The C<sub>O</sub>-N<sub>O</sub> associate in c-indium oxide (defect charge of +3) was studied in r²SCAN (remark: such values missed their lab check), where its initial-state O 1s binding-energy shift from the perfect crystal (one atom 4.2 Å from the defect's centre, the lower in value of 2 sorts there) equals 1.13 eV, its initial-state O 1s binding-energy shift from the perfect crystal (one atom 4.2 Å from the defect's centre, the higher in value of 2 sorts there) equals 1.26 eV and its initial-state O 1s binding-energy shift from the perfect crystal (one atom 4.3 Å from the defect's centre) equals 1.07 eV.
Within r²SCAN, the Ga<sub>Al</sub>-H<sub>i</sub> associate in α-alumina (defect charge of -1) (remark: such values missed their lab check) is found to have an initial-state O 1s binding-energy shift from the perfect crystal (mean over 3 atoms 1.9 Å from the defect's centre) of -0.57 eV, an initial-state O 1s binding-energy shift from the perfect crystal (mean over 3 atoms 2.6 Å from the defect's centre) of -0.46 eV, an initial-state O 1s binding-energy shift from the perfect crystal (mean over 3 atoms 2.9 Å from the defect's centre) of -0.58 eV and an initial-state O 1s binding-energy shift from the perfect crystal (one atom 4.2 Å from the defect's centre) of -0.46 eV.
Within r²SCAN, the point defect Sn<sub>Hf</sub> in monoclinic hafnium oxide (defect charge of -2) (remark: such values missed their lab check) is found to have an initial-state O 1s binding-energy shift from the perfect crystal (one atom 2.1 Å from the defect's centre) of -0.51 eV, an initial-state O 1s binding-energy shift from the perfect crystal (one atom 2.2 Å from the defect's centre) of -0.69 eV, an initial-state O 1s binding-energy shift from the perfect crystal (one atom 2.3 Å from the defect's centre) of -0.53 eV, an initial-state O 1s binding-energy shift from the perfect crystal (one atom 2.5 Å from the defect's centre, the lower in value of 2 sorts there) of -0.80 eV, an initial-state O 1s binding-energy shift from the perfect crystal (one atom 2.5 Å from the defect's centre, the higher in value of 2 sorts there) of -0.67 eV and an initial-state O 1s binding-energy shift from the perfect crystal (mean over 2 atoms 2.6 Å from the defect's centre) of -0.85 eV.
Within r²SCAN, C on O's site next to interstitial H in α-quartz SiO2 (P3221) (charge -1) (remark: such values missed their lab check) is found to have an initial-state O 1s binding-energy shift from the perfect crystal (one atom 2.7 Å from the defect's centre) of -1.36 eV, an initial-state O 1s binding-energy shift from the perfect crystal (one atom 2.9 Å from the defect's centre, the 3rd highest in value of 3 sorts there) of -1.43 eV, an initial-state O 1s binding-energy shift from the perfect crystal (one atom 2.9 Å from the defect's centre, the 2nd highest in value of 3 sorts there) of -0.68 eV, an initial-state O 1s binding-energy shift from the perfect crystal (one atom 2.9 Å from the defect's centre, the highest in value of 3 sorts there) of -0.62 eV, an initial-state O 1s binding-energy shift from the perfect crystal (one atom 3.0 Å from the defect's centre, the lower in value of 2 sorts there) of -1.39 eV and an initial-state O 1s binding-energy shift from the perfect crystal (one atom 3.0 Å from the defect's centre, the higher in value of 2 sorts there) of -0.84 eV.